First-principles data

| compound | system | method | remark | isotropic ⁶⁹Ga hyperfine coupling [MHz] | principal ⁶⁹Ga hyperfine value (smallest in size) [MHz] | principal ⁶⁹Ga hyperfine value (middle in size) [MHz] | principal ⁶⁹Ga hyperfine value (largest in size) [MHz] |
|---|---|---|---|---|---|---|---|
| amorphous Ga2O3 | Ga atom (neighbours O at 1.84, 1.85, 1.86 and 1.95 Å; nearest metal Ga at 2.95 Å; 2.09 Å from the defect) at an O vacancy (charge +1; the missing O was bonded to 4 Ga; nearest metals Ga at 1.7 Å, Ga at 2.1 Å, Ga at 2.2 Å, Ga at 2.3 Å and Ga at 3.3 Å) | HSE06 on r2SCAN geometries | not checked against measurements; a learned potential made the glass; this method's Ga and In couplings were 30 to 70% too small in two measured radicals; the isotropic part lacks core polarization; this form is never the stable one in HSE06 | 117 | 104 | 106 | 140 |
| amorphous Ga-Zn oxide (Ga:Zn = 5:1) | Ga atom (neighbours O at 1.88, 1.92, 2.00, 2.01 and 2.02 Å; nearest metal Ga at 2.85 Å; 4.24 Å from the defect) at an O vacancy (charge +1; the missing O was bonded to 3 Ga; nearest metals Ga at 1.6 Å, Ga at 2.7 Å, Ga at 2.8 Å, Ga at 3.1 Å and Ga at 3.4 Å) | DFT (r2SCAN) | not checked against measurements; a learned potential made the glass; this method's Ga and In couplings were 30 to 70% too small in two measured radicals; the isotropic part lacks core polarization; this form is never the stable one in HSE06 | 86.0 | 83.4 | 83.5 | 91.1 |
| low-density non-crystalline InGaZnO4 (mass density 4.75 g/cm³) | Ga atom (neighbours O at 1.81, 1.85, 1.89 and 1.91 Å; nearest metal In at 2.83 Å; 3.72 Å from the defect) at an O vacancy (charge +1; the missing O was bonded to 2 In and 1 Ga; nearest metals In at 1.8 Å, Ga at 2.0 Å, Zn at 3.0 Å, In at 3.1 Å and Ga at 3.4 Å) | DFT (r2SCAN) | not checked against measurements; a learned potential made the glass; this method's Ga and In couplings were 30 to 70% too small in two measured radicals; the isotropic part lacks core polarization; this form is never the stable one in HSE06 | -23.6 | -23.3 | -23.6 | -24.1 |